DFT results

An O atom (bonded to 1 In and 3 Zn; 2.74 Å from the defect) at interstitial H (charge -1; as H on metal; nearest metals In at 1.9 Å, In at 2.0 Å, In at 2.2 Å, In at 3.0 Å and Zn at 3.3 Å) in amorphous In-Zn oxide (In:Zn = 2:1) was studied in DFT (r2SCAN) (remark: not checked against measurements; a learned potential made the glass; usually not the lowest form at this charge; includes a lasting rearrangement of the glass; without the cell's charged background, about 0.2 eV higher per unit of positive charge; with the core hole its sign may differ), where its initial-state oxygen 1s core-electron binding energy minus its mean value in the film without defects equals 0.16 eV and its initial-state chemical shift of the O 1s XPS binding energy from the same atom's defect-free value equals -0.01 eV.
Within DD-RSH-CAM, Sb substituting for S in rock-salt PbS is found to have a shortest Sb–Pb separation, defect charge -1 of 3.01 Å and a Sb dopant offset from the lattice site at q = -1 of 0.03 Å.
Within DD-PBE0 on HSE06 geometries, the F–B complex (F_{C}–B_{Si}) in 4H-CSi in P63mc, hexagonal (4H polytype, charge +1, spin 1/2, on the hexagonal site of Si and the quasi-cubic site of C, about C1 symmetry, nucleus: Si with 4 C at 1.88 to 1.89 Å, 2.89 Å from the atom with the most spin) (remark: this charge is never the stable one; the isotropic part lacks core polarization) is found to have a ²⁹Si isotropic hyperfine coupling constant of -30.2 MHz and a ²⁹Si anisotropic HFCC A_aniso (A∥ = A_iso + 2A_aniso) of -1.59 MHz.
A C atom (in C3H9Si; bonded to 3 H and Si; one of 3 alike) of the adsorbed product of the step O-H* + SiMe3(NMe2) → O-SiMe3* + HNMe2 on surface-hydroxylated m-ZrO2(001) (7.5 OH_br/nm²) (coverage 0.93 × 10¹⁴ cm⁻²) was studied in r²SCAN ΔSCF on r²SCAN+rVV10 geometries (remark: its lab check passed, but had no case like this; the product may have lower forms), where its EB(C 1s) (adsorbate-free surface E_vac = 0, calibrated to one experimental line) equals 288.93 eV.
Within rev-vdW-DF2, the band of the N-H stretch of NH bonded to two Si (one mode per cell) at the reacting site before the step N-H* + SiMe3(NMe2) → N-SiMe3* + HNMe2 on amorphous Si3N4 with 4.3 NH2/nm² and 4.3 NH/nm² (cell covering 1.2 square nanometres) (remark: one small patch, and a learned potential made the glass) is found to have a mean length of the bonds involved in the stretch of 1.020 Å.
Within rev-vdW-DF2, CH3CH2I* → CH3CHI* + H* on Ru(0001) precovered with 9.8 CO/nm² (1.02 nm² of surface per periodic cell) (remark: this method missed its lab check on clean surfaces' barriers; the clean surface's value is doubtful; further bonds break past the saddle) is found to have a transition-state destabilisation relative to the clean surface, both energies referenced to the gas (positive = less stable) of 1.08 eV.
the reaction Ni(CH2CHCH)* → Ni* + CH2CHCH* on Ni-terminated δ-Ni2Si(100) (axes b < a < c) precovered with 8.6 SiCl per nm² (1.05 nm² of surface per periodic cell) was studied in harmonic transition-state theory on r²SCAN+rVV10//rev-vdW-DF2 (remark: the same calculation in rev-vdW-DF2 missed its lab check on clean surfaces' barriers; the layer rearranges into a higher form than its reference, and a lower one may exist; the layer has a lower arrangement that the search missed; the barrier may be far too high, as the path may not begin at the reactant's lowest pose; the saddle has no imaginary mode on a rigid slab), where its log10 of the rate constant of the forward reaction in s⁻¹ at 200 °C equals -9.1, its log10 of the rate constant of the forward reaction in s⁻¹ at 300 °C equals -5.2 and its log10 of the rate constant of the forward reaction in s⁻¹ at 400 °C equals -2.5.
Within hybrid DFT (HSE06), the S–S complex (S_{O}–S_{O}) in monoclinic HfO2 (charge +1, spin 1/2, on the O site with 3 Hf at a mean 2.08 Å and the O site with 3 Hf at a mean 2.08 Å, about C1 symmetry, nucleus: Hf with 6 O at 2.04 to 2.25 Å and 1 S at 2.55 Å, 5.09 Å from the atom with the most spin) (remark: this charge is never the stable one; the isotropic part lacks core polarization) is found to have an A_iso(¹⁷⁷Hf) of 89.5 MHz and an axial part (A∥ − A_iso)/2 of the ¹⁷⁷Hf hyperfine tensor of 9.74 MHz.
Within rev-vdW-DF2, CoCl on Co/Si-terminated CoSi(100) in the presence of preadsorbed silicon (13.7 × 10¹⁴ atoms/cm²) (1.17 nm² of surface per periodic cell) (remark: the surface itself rearranges; the layer rearranges into a higher form than its reference, and a lower one may exist) is found to have a net Bader charge of the adsorbate of -1.23 e, a Δφ on adsorption of 0.13 eV and a largest harmonic frequency of the adsorbed species of 272 cm⁻¹.
The reaction Sn* + 4 F* + 3 H(Me2amd)(g) → Sn vacancy + SnF(Me2amd)3(g) + 3 HF(g) (Me2amd = N,N'-dimethylacetamidinate) at a top Sn atom (originally bonded to 5 O and 1 F) on SnO2(110) (rutile, fluorinated, F coverage 9.3 nm⁻²) (simulation cell with a 1.29 nm² cross-section parallel to the surface) was studied in HSE06-D3(BJ)//r²SCAN+rVV10 (remark: r2SCAN+rVV10 missed its lab check on which materials etch; sensitive to the slab's thickness), where its overall reaction energy per removed atom equals 5.56 eV.
the nitrogen-vacancy–hydrogen complex near the interface of Al2O3-capped GaN(0001) (0.9 Å from the Al2O3/N-face GaN(000-1) interface (interface 2), on the GaN side) was studied in HISS (remark: one site in one model; a lower state of another sort isn't counted; the passivant doesn't stay bonded at the defect; an unsure charge correction; not checked against measurements), where its energy released on binding a free H atom, with the defect in charge state +3 both before and after equals 3.33 eV and its binding energy (BE) relative to gas-phase atomic H (EF − E_VBM = 0 in GaN, positive means bound) equals 4.53 eV.
Within TASK, H interstitial defect in the vicinity of the orthorhombic HfO2(100)/a-SiO2 interface (site 6.1 Å deep in the orthorhombic HfO2 from interface 2, bound to 1 O (charge +1) or to 2 Hf (charge -1)) (remark: one site in one model; a metastable level in HSE06; the H stays a proton, with its electrons on the stack's own atoms; its depth differs with its charge; the same calculation in HSE06 missed its lab check) is found to have a thermodynamic transition level (+1/0) with respect to the valence band maximum of orthorhombic HfO2 of 5.22 eV.